DFT results

HSE06 gives AuIF₆ [#71] (remark: doubtful) an electron effective mass m* of 0.56 mₑ.
PBEsol gives Cu₃AsS₃Se [#38] a N(E) within ~0.4 eV of EF of 0.333 states/eV per atom and an energy relative to the ordered Cm structure of 0.969 meV/atom.
r2SCAN gives CaAg₆Sb₂ [#123] an incompressibility of 66 GPa.
PBEsol gives MgHgZnCdS₄ [#8] an electron effective mass m* of 0.13 mₑ.